Computed values

formula & functional & remark & percentage of 3-coordinated O [%] & percentage of 4-coordinated O [%] & percentage of 5-coordinated O [%] \\
\hline
amorphous In-Mg-Zn oxide (In:Mg:Zn = 3:1:2) & r2SCAN & a learned potential made the glass; not checked against measurements & 14 & 81 & 5 \\